Simulation summary

formula  symmetry  functional  remark  net magnetization [μB per atom]
tetragonal LuZnBe(PO4)F4  I-4m2, No. 119  r2SCAN  -  0.00
cubic Ac3O4  I-43d, No. 220  r2SCAN  -  0.13
orthorhombic Li2PdGeO4  Pnnm, No. 58  r2SCAN  -  0.00
orthorhombic WPt2  Cmcm, No. 63  r2SCAN  -  0.00
orthorhombic Sr6Mn2TiGe3O18  Cmmm, No. 65  r2SCAN  -  0.00
orthorhombic NiIr2Pt6  Immm, No. 71  r2SCAN  -  0.35
orthorhombic SrSc7Se4S4  Pmmm, No. 47  r2SCAN  -  0.00
YSnS2I  Pnma  r2SCAN+rVV10  -  0.00
cubic Ti4Os2O  Fd-3m, No. 227  r2SCAN  -  0.00
MgMnSc4S8  F-43m  r2SCAN  the magnetic order is undecided  0.36
BaSr2La3Te6  P-4m2  PBEsol  -  0.00
trigonal LiBO2  P3121, No. 152  r2SCAN  -  0.00
rhombohedral Ti4GeN3  R-3m, No. 166  r2SCAN  -  0.00
monoclinic NaAgMgZnGa2S6  C2, No. 5  HSE06  -  0.00
LaV2ReO10  I4/m  r2SCAN+rVV10  -  0.00
monoclinic Rb8Zn11GeS16  C2, No. 5  r2SCAN  -  0.00
orthorhombic LuSi  Pnma, No. 62  r2SCAN  -  0.00
orthorhombic Ti7Ta2O7N2  Amm2, No. 38  r2SCAN  -  0.00
trigonal Ce2HfN3  P-3m1, No. 164  r2SCAN  -  0.00
Ir3Ge7-type Mo3Sb7  -  r2SCAN  -  0.00
tetragonal KSr2Cr4P4  P4mm, No. 99  r2SCAN+rVV10  -  0.00
trigonal Pb4CuV3O12  P-3, No. 147  HSE06  -  0.00
monoclinic SiBAsO6  C2, No. 5  r2SCAN  -  0.00
KRh2P2  I4/mmm  r2SCAN  -  0.00